| Compound | Space group | System | Functional | Remark | Result | measured |
|---|---|---|---|---|---|---|
| UMo2O6 | C2/m | - | PBEsol | - | mean bond length at the Mo site for 6-fold coordination 2.029 Å | - |
| W3Mo3Al2 | R32 | neutral Al on the Mo site, 32-site supercell | rSCAN | - | density of states within about 0.4 eV of the Fermi energy 0.430 states/eV per atom | - |
| Hf3TiC2N2 | C2/m | neutral Hf vacancy defect (site 3 of 4), 48-site supercell | r2SCAN | - | density of states within about 0.4 eV of the Fermi energy 0.225 states/eV per atom | - |
| ZrMoTiSe3Te3 | Cm | - | rev-vdW-DF2 | - | volume per atom 25 A^3/atom | - |
| L12 TiCo3 | Pm-3m | Sn substitutional on Co, on 1 of 24 sublattice sites | PBEsol | - | substitutional energy -0.2 eV | - |
| Ca6AgGa5 | Cmmm | - | HSE06 | doubtful: it includes the strain energy of another functional's geometry | ΔHf -0.4 eV atom⁻¹ | - |
| MgMnSi | P4/nmm | neutral Mg vacancy defect, 24-atom cell, μi = μi(pure element) | r2SCAN | doubtful | formation energy 1.9 eV | - |
| ZrNi5Zn7 | C2 | neutral Zn vacancy defect (next to 4 Ni, 9 Zn and 1 Zr), 26-atom cell, μi = μi(pure element) | r2SCAN | - | formation energy 1.4 eV | - |
| MgZn3SeTe3 | Cm | - | PBEsol | - | bulk modulus 48 GPa | - |
| Ni5Pt3Pd6Al2 | C2 | - | EAM (force field) | - | volume per atom 14 A^3/atom | - |
| Ti4AuC2Sb | P-6m2 | neutral Au on the Sb site, 32-site supercell | r2SCAN | - | mean outward displacement of first-shell atoms from the defect site -0.002 Å; max. displacement of host atoms 0.038 Å | - |
| Ti6C3O2 | C2/m | - | r2SCAN | - | theoretical band-gap energy 0.0 eV | - |
| Hf3SiC | Cmcm | (110) surface, 6.5-Å-thick slab | r2SCAN | - | mean nearest-neighbour distance 2.270 Å; z_max − z_min of the slab's atomic positions 5.368 Å; minimum distance between any two atoms 2.073 Å | - |
| SrYGa | P4/nmm | neutral H interstitial defect, 24-site supercell | r2SCAN | doubtful: the cells may differ in a second way, such as a distortion that only some of them made, so their differences needn't come from the stated change | max. displacement of host atoms 0.396 Å | - |
| Fe6Ga2Al | C2/m | - | r²SCAN+rVV10 | - | density of states within about 0.2 eV of the Fermi energy 0.348 states/eV per atom; spin polarisation of the electronic states near the Fermi level -16.63 %; largest single-site spin moment (m_max) 2.727 μB | - |
| silver sulphide (Ag2S) | P212121 | - | HSE06 | doubtful: it includes the strain energy of another functional's geometry | ΔHf -0.1 eV atom⁻¹ | Ag2S (P21/c): formation enthalpy = -7.6 kcal/mol (298 K) |
| barium orthovanadate (Ba3V2O8) | R-3m | Ru substitutional on vanadium, on 1 of 8 sublattice sites | r2SCAN | - | net spin magnetization integrated over the cell 1 μB; largest single-site spin moment (m_max) 0.475 μB | - |
| L12 Pt3Al | - | Na substitutional on Al, on 1 of 8 sublattice sites | r²SCAN-L | doubtful: it includes the strain energy of another functional's geometry | substitutional energy 1.9 eV | - |
| Ba2CoB2O6 | C2/m | (100) surface, 12.5-Å-thick slab | HSE06 | not the ground state | electron affinity χ 0.7 eV | - |
| Ta3NbPd8 | Immm | - | r2SCAN | - | volume per atom 16 A^3/atom | - |
| SnGe2Si5 | I-42m | - | SevenNet-0 (machine-learned potential) | - | volume per atom 23 A^3/atom | - |
| Ti2Pt3 | Cmcm | (001) surface, 4.6 Å film | vdW-DF-cx | - | density of states within about 0.2 eV of the Fermi energy 0.741 states/eV per atom | - |
| vacancy-ordered double perovskite cesium tellurium chloride | Fm-3m | (111) surface, 18.1-Å-thick slab | SCAN | - | electron affinity χ 3.4 eV | - |
| YCu2O4 | I41/a | - | r2SCAN | - | ΔHf -1.9 eV atom⁻¹ | - |